Simulation summary

Compound, Symmetry, System, Functional, Remark, Result, measured
hexagonal LaHBr₂, P6₃/mmc, "nanosheet, thickness of 2 layers", r2SCAN+D3(BJ), -, E_vac − E_CBM 3.12 eV, -
hexagonal UK₂F₆, P6̄2m, "(101̄0) surface plane, slab thickness = 5.7 Å", PBEsol+U, doubtful: it includes the strain energy of another functional's geometry, surface energy per unit area 0.32 J/m^2, -
trigonal AlCoRhRu, P3m1, "(112̄0) surface plane, slab thickness = 4.1 Å", PBEsol+DMFT, -, calculated E_gap 0.00 eV, -
triclinic SnCsS₃, P1̄, "(110) surface plane, slab thickness = 7.2 Å", HSE06, -, surface energy per unit area 0.13 J/m^2, -
hexagonal Al₃NiTi₂, P6₃/mmc, "(101̄0) surface plane, slab thickness = 4.4 Å", LDA, -, electron work function 4.09 eV, -
trigonal Sn₂Se₃, P3̄m1, "nanosheet, 1L", r2SCAN+rVV10, -, DOS near EF (about ±0.2 eV) 0.313 states/eV per atom, -
hexagonal Al₃Cu₂NiY₃, P6̄2m, "(101̄0) surface plane, slab thickness = 18.0 Å", PBEsol, -, DOS near EF (about ±0.2 eV) 0.851 states/eV per atom, -
MgIn3Sn2, Cmmm, "(010) surface, 14.3 Å film", HISS, doubtful: it includes the strain energy of another functional's geometry, surface energy per unit area 0.35 J/m^2, -
monoclinic NiPt₂Ru₃, Cm, "(010) surface plane, slab thickness = 5.4 Å", PBEsol, doubtful, surface energy per unit area 2.98 J/m^2, -
Cd3Ga2GeO8, Cm, "neutral Cd vacancy (site 2 of 3), 28-atom cell, from the pure elements", AM05, doubtful: it includes the strain energy of another functional's geometry, energy of formation 3.90 eV, -
orthorhombic K₂P₃, Fmmm, -, PBEsol, -, calculated electronic gap between occupied and empty levels 0.571 eV, -
tetragonal Ga₄Au₄Pd₃NiPt₄, I4mm, -, HSE12s, -, cell volume per atom 15.1 A^3/atom, -
tetragonal Sn₄Au₅, I4/m, "(101) surface plane, slab thickness = 11.3 Å", MACE-MPA-0 (machine-learned potential), -, surface energy per unit area 0.34 J/m^2, -
fergusonite NbGdO₄, -, -, AM05+U+SOC, -, highest spin moment of any atom 6.820 μ_B; largest orbital moment magnitude on any atom 0.009 μ_B, -
TaNbW4Mo10, P4/mmm, -, LDA, doubtful: it includes the strain energy of another functional's geometry, "energy of mixing ΔE_mix (reference states: NbW₂Mo₅ and TaW₂Mo₅, both in space group I4/mmm) -0.226 meV atom⁻¹", -
rhombohedral Cd₅SSe₃Te, R3m, "(112̄0) surface plane, slab thickness = 4.3 Å", PBEsol, -, E_vac − E_CBM 3.74 eV, -
tetragonal Mo₂W₄NbTa, P4̄m2, "point defect V_Ta⁰, 32-atom cell, μi = μi(pure element)", r²SCAN, -, energy of formation 4.63 eV, -
orthorhombic SnAg₂Se₃, Fdd2, "(010) surface plane, slab thickness = 6.4 Å", HSE06, -, IP 5.75 eV, -
hexagonal Pt₂Si, P6̄2m, -, PBEsol, -, unit-cell edge length a 6.488 Å; lattice parameter c 3.547 Å, "a = 6.525, c = 3.603 Å (C22)"
Sn₃IrLa, -, "(100) surface slab, roughly 10 angstroms thick, using the ordered phase's crystallographic axes, outermost tin atoms replaced by germanium", HSE06, -, calculated E_gap 0.00 eV, -
trigonal Ni₆BSi₂, P31m, "point defect B_Si⁰, calculated in a cell of 27 atoms", r²SCAN, -, DOS near EF (about ±0.4 eV) 0.507 states/eV per atom, -
tetragonal TaAgO₃, -, "(100) surface plane, slab thickness = 11.0 Å", MACE-MPA-0+D3(BJ) (machine-learned potential), -, surface energy per unit area 1.16 J/m^2, -
rhombohedral ordered Sn₀.₅Ge₀.₅, R3m, -, PBEsol, -, DOS near EF (about ±0.4 eV) 0.106 states/eV per atom, -
monoclinic MoWS₂Te₂, Pm, "point defect P_Te (site 2 of 4), sublattice concentration 1/8", optB88-vdW, -, calculated electronic gap between occupied and empty levels 0.000 eV, -